Simulation summary

- As2Ga6P3Sb [No. 8]: B3LYP+D3(BJ)-ATM (remark: doubtful: it includes the strain energy of another functional's geometry) mixing energy relative to Ga3AsSb2 and Ga3AsP2 in the Cmc21 structure 26.06 meV atom⁻¹